Calculated properties

| crystal | case | functional | remark | result |
|---|---|---|---|---|
| amorphous Al2O3 with 7.2 OH per nm² | (cyclopentadienyl)indium adsorbed, 1.11 nm² cell | transition-state theory on ωB97M-V//r2SCAN+rVV10 | not checked against measurements; one patch of a glass that a learned potential made; the adsorbed molecule has a nearly broken bond; the slab has a lower form | Arrhenius E_des for intact molecular desorption at 250 °C 0.91 eV; log10[k_des,mol (s⁻¹)] at 150 °C 5.9; log10[k_des,mol (s⁻¹)] at 250 °C 8.0; log10[k_des,mol (s⁻¹)] at 350 °C 9.4; log10[k_des,mol (s⁻¹)] at 450 °C 10.3 |
| a-HfO2 (6.7 OH/nm²) | MoCl5 adsorbed on a full inhibitor layer of (dimethylamino)trimethylsilane (bound by SiMe3(NMe2) + H* → SiC3H9* + C2H7N; 2.5 per nm²), 1.19 nm² cell | transition-state theory on rev-vdW-DF2//r2SCAN+rVV10 | not checked against measurements; one patch of a glass that a learned potential made; with estimated vibrations | Arrhenius E_des for intact molecular desorption at 400 °C 0.46 eV; log10[k_des,mol (s⁻¹)] at 250 °C 12.1; log10[k_des,mol (s⁻¹)] at 400 °C 13.1 |